First-principles data

crystal	symmetry	theory	average volume per atom [Å³/atom]
Ba2Sr3Rh2Pd2Ge4H5F	Imm2	DFT (PBEsol)	18.5